DFT results

Crystal; Case; Functional; Remark; Result
Ru(PhEt) adsorbed on Ru(10-11); PhEt: ethylbenzene; rev-vdW-DF2; -; "net QTAIM charge on the adsorbate 0.18 e; ΔΦ_ads at an area of 0.93 nm² per adsorbate -1.34 eV; top harmonic vibrational frequency of the adsorbed species 3107 cm⁻¹"
SiH4 adsorbed on N(CH3)2-precovered Mo(110) with 4.5 N(CH3)2 per nm²; 1.12 nm² of surface per periodic cell; rev-vdW-DF2; "the layer rearranges into a higher form than its reference, and a lower one may exist; an adsorbed state may be short-lived; it may split as it lands"; "net QTAIM charge on the adsorbate -0.71 e; change in surface work function after adsorption 0.13 eV; top harmonic vibrational frequency of the adsorbed species 2076 cm⁻¹"